CGe5 (P3m1) was studied in PET-OMat-S (machine-learned potential), where its lowest Γ-point phonon frequency excluding acoustic modes (imaginary reported as negative) equals 54.73 cm^-1. Within HISS, Ag2FrRbTe2 (P-3m1) is found to have a θD from the mean sound velocity of 156.5 K.